Computed values

ScV3O4Cl4 (Fmm2) / SevenNet-l3i5 (machine-learned potential) (remark: doubtful: it includes the strain energy of another functional's geometry) / energy of mixing from ScOCl and VOCl in the Pmmn structure: -3.824 meV/atom